DFT results

Au$_{2}$AgNi$_{9}$C$_{3}$ (No. 164) by DFT-PBEsol -> V/N 10.9 Å^3/atom
ordered GaAs$_{0.75}$Sb$_{0.25}$ (No. 25), substitutional Ge impurity at the As site (site 1 of 2), 1 of 12 replaced by DFT-PBEsol (remark: doubtful) -> energy of substitution 0.79 eV
AlGa$_{3}$N$_{3}$P (No. 160), substitutional As impurity at the N site, 1 of 12 replaced by HISS (remark: doubtful) -> theoretical maximum gap around the Fermi energy 0.873 eV
(001)-oriented Ti$_{3}$SiC surface (No. 62), 11.8 Å slab by DFT-PBEsol -> work function Φ 4.03 eV
(010)-oriented Ga$_{4}$Sc$_{2}$La surface (No. 71), 8.3 Å slab by DFT-HSE06 -> theoretical electronic band gap 0.00 eV
In$_{4}$AlNAs$_{3}$Sb (No. 8) by PET-OMAD-S (machine-learned potential) -> ΔE$_{f}$ -0.09 eV per atom
Al$_{2}$BiBO$_{6}$ (No. 5) by DFT-PBEsol -> volumetric mass density 5.127 g cm⁻³, average distance from each atom to its closest neighbor 1.637 Å, lattice parameter a 7.887 Å, unit cell dimension b 4.387 Å, c 7.117 Å, ∠(a, c) of the conventional cell 103.4 deg
WP2 (C2/m), Sb substituting for P (6-fold site), 1 in 24 by DFT-r2SCAN -> lattice parameter a 8.550 Å, unit cell dimension b 3.209 Å, c 7.499 Å, average distance from the dopant site to its 6 nearest neighbors 2.648 Å, relative change in volume per atom 1.954 %
AuNaC$_{2}$ (No. 187) by PET-OMAD-S (machine-learned potential) -> C$_{11}$ 17.28 GPa, C$_{12}$ 17.66 GPa, C$_{13}$ 3.06 GPa, C$_{33}$ 464.3 GPa, C$_{44}$ 0.82 GPa
SrMg6La5 (C2/m), neutral La vacancy (site 2 of 3), 24-atom cell, from the pure elements by DFT-r2SCAN -> energy of formation 1.78 eV
Al$_{3}$Ni$_{3}$PtCo (No. 6), neutral Ni-site vacancy (site 1 of 3), 24-atom supercell, referenced to the pure elements by SevenNet-0 (machine-learned potential) -> energy of formation 0.90 eV
Na$_{3}$H$_{2}$I (No. 71) by DFT-PBEsol -> orientationally averaged effective hole mass (harmonic average) 1.259 m₀, G$_{H}$ 10.87 GPa, Hill Young's modulus E$_{H}$ 27.53 GPa, Voigt-Reuss-Hill Poisson ratio ν$_{VRH}$ 0.266, polycrystalline P-wave velocity 3.526 km/s
Ge$_{2}$ZrF$_{8}$ (No. 12), substitutional O impurity at the F site (site 3 of 3), 1 of 32 replaced by LC-ωPBE -> theoretical occupied-unoccupied gap 8.127 eV, M$_{tot}$ per cell 1 μB, maximum site-projected spin moment 0.216 μB
lithium hexafluorophosphate (LiPF$_{6}$) (No. 225), (001) slab, 14.6 Å slab by DFT-HSE06 -> average distance from each atom to its closest neighbor 1.653 Å, vertical distance between the film's topmost and bottommost nuclei 14.30 Å, separation of the closest pair of atoms 1.570 Å
GeBiTe3 (P-1), neutral F interstitial, 30-atom cell by DFT-HSE06 -> DOS within ~0.4 eV of E$_{F}$ 0.353 states/eV per atom
VTi$_{2}$Hf$_{2}$Se$_{10}$, substitutional As impurity at the Se site (next to 1 Hf and 2 Ti) in a sheet, As doping level: 5% by DFT-PBEsol -> height difference Δz between the highest and lowest atoms 3.269 Å, average distance from the dopant site to its 3 nearest neighbors 2.579 Å, change in the in-plane area per atom -0.568 %
(110)-oriented L10 NiCo surface, 5.1 Å slab by PBEsol+DMFT -> largest paramagnetic-state d-shell local moment at long times 1.694 μB, maximum instantaneous local moment of a d shell 1.893 μB
RhAu2Bi4 (C2/m), neutral Au vacancy (next to 6 Bi and 2 Rh), 28-atom cell by DFT-r2SCAN -> DOS within ~0.4 eV of E$_{F}$ 0.469 states/eV per atom
(11$\bar{2}$0)-oriented ZrSc$_{3}$ surface (No. 187), 4.9 Å slab by r2SCAN+SOC -> work function Φ 3.10 eV
Mg4Ag3Ge (R-3m), (11-20) surface, 11.6 Å film by DFT-HSE06 -> DOS within ~0.2 eV of E$_{F}$ 0.301 states/eV per atom
pyrite iridium dioxide, substitutional F impurity at the O site, 1 of 16 replaced by DFT-r2SCAN -> DOS within ~0.4 eV of E$_{F}$ 0.593 states/eV per atom
Sn$_{4}$Ni$_{3}$IrSr$_{2}$ (No. 115) by BEEF-vdW -> DOS within ~0.4 eV of E$_{F}$ 0.616 states/eV per atom
PuRb$_{2}$O$_{2}$Cl$_{4}$ (No. 12), substitutional N impurity at the O site, N doping level: 25% by mTASK -> theoretical occupied-unoccupied gap 0.455 eV
nickel (Ni) (No. 225), (111) slab, 8.0 Å slab by MEAM (force field) -> surface energy 1.60 J/m^2; vs measured: Ni (Fm-3m): mean surface energy = 1.81 J/m² (solid-vapor, at the melting point)